First-principles data

vdW-DF2 run on Pb3CdSnTe5 (space group Cm), (010) surface, 6.7 Å film (remark: doubtful: it includes the strain energy of another functional's geometry) finished: surface energy = 0.36 J/m2
HSE06+D3(BJ) run on ordered In0.375Ga0.625Te0.5Se0.5 (space group Pm) finished: calculated widest gap near the Fermi level = 1.215 eV, calculated gap between filled and empty levels = 1.215 eV
PBEsol+SOC run on neptunium palladium silicide NpPd2Si2 (space group I4/mmm), (100) facet, 4.0 Å thin film (remark: not the ground state) finished: density of states within about 0.2 eV of the Fermi level = 1.469 states/eV per atom, largest spin moment on one atom = 3.495 μB, largest orbital moment on one atom, in size = 3.878 μB
DFT-PBEsol run on scandium aluminum oxide Sc9Al3O2 (space group P-3m1) finished: formation energy = -1.16 eV/atom
OFR2 run on Cr-Ru compound Cr8Ru5, slab cut parallel to the (10-11) plane, thickness ≈ 8 Å, Ta substituted for the outermost Cr finished: work function = 4.20 eV
AM05 run on MoSi2-type Ti2Pd (space group I4/mmm), (101) surface, 5.9 Å film finished: work function = 2.89 eV
DFT-r2SCAN run on barium palladium rhodium germanide BaPdRhGe2 (space group I-4m2), neutral Ge antisite on the Rh site (Ge_Rh), relative to the pure elements, supercell of 25 atoms finished: formation energy = 1.68 eV
DFT-PBEsol run on lead iron tin oxide PbFe2SnO6 (space group Pmn21) (remark: not the ground state) finished: formation energy = -1.24 eV/atom
PBE0-1/3 run on cubic hafnium(IV) nitride, Pt dopant on a Hf site (Pt_Hf), sublattice concentration 1/12 finished: calculated widest gap near the Fermi level = 2.799 eV, calculated gap between filled and empty levels = 2.799 eV [lab value: undoped Hf3N4 (cubic (c-Hf3N4), I-43d): band gap = 1.8 eV]
DFT-r2SCAN run on hafnium titanium nitride HfTi2N2 (space group Immm) finished: volume = 12.3 Å³/atom
DFT (LDA) run on Ga2Al3N4P (space group R3m), neutral Al vacancy (site 2 of 3), 30-atom cell, from the pure elements (remark: doubtful: it includes the strain energy of another functional's geometry) finished: formation energy = 0.63 eV
DFT-PBEsol run on NiAl3 (nickel trialuminide) (space group Pnma), Sn dopant on a Ni site (Sn_Ni), sublattice concentration 1/8 (remark: doubtful) finished: substitution energy = 3.51 eV
DFT-HSE06 run on V-Pd compound VPd (space group Pnma), (100) facet, 13.8 Å thin film finished: work function = 4.20 eV
PBEsol+DMFT run on V-Ru compound V2Ru3 (space group I4/mmm) finished: largest lasting moment of a d shell in the paramagnet = 0.134 μB, largest instantaneous moment of a d shell = 1.775 μB
SOGGA11 run on Y2PdGa7 (space group C222), Hf substituting for Y, 1 in 6 finished: density of states within about 0.4 eV of the Fermi level = 0.321 states/eV per atom
PBEsol+DMFT run on bismuth nickel fluoride BiNiF6 (space group R-3), Cd dopant on a Ni site (Cd_Ni), sublattice concentration 1/4 finished: largest lasting moment of a d shell in the paramagnet = 1.634 μB, largest instantaneous moment of a d shell = 1.768 μB
DFT-r2SCAN run on strontium palladium copper boride SrPd3CuB (space group P6/mmm), neutral missing B atom (v_B), relative to the pure elements, supercell of 36 atoms finished: formation energy = 0.67 eV
PET-OMAD-S (machine-learned potential) run on yttrium palladium silicide Y2Pd5Si2 (space group P4/mmm), Sn dopant on a Si site (Sn_Si), sublattice concentration 1/8 finished: substitution energy = 1.29 eV
DFT-r2SCAN run on Rb2PdH4 (space group P42/mnm) finished: formation energy = -0.35 eV/atom
DFT-r2SCAN run on Ta-W-Cu compound Ta2WCu (space group P4/mmm), (110) facet, 11.5 Å thin film finished: surface energy = 2.63 J/m2
DFT-HSE06 run on KTe (space group P63/mmc), (11-20) surface, 8.3 Å film finished: ionization potential = 4.30 eV
DFT-r2SCAN run on Ca-Cu-Ga compound Ca3Cu8Ga3 (space group P-1), neutral missing Cu atom (v_Cu) (next to 3 Ca, 3 Cu and 4 Ga), 28 atoms per supercell finished: density of states within about 0.4 eV of the Fermi level = 0.415 states/eV per atom
DFT-r2SCAN run on Ga3Al4P6As (space group R3m), neutral Al antisite on the Ga site (Al_Ga) (next to 1 As and 3 P), 42 atoms per supercell finished: mean outward shift of the defect site's first shell of neighbours = 0.001 Å, largest shift of a host atom = 0.004 Å
DFT (LDA) run on tin telluride Sn5Te6 (space group C2/m), (110) facet, 18.6 Å thin film finished: work function = 4.88 eV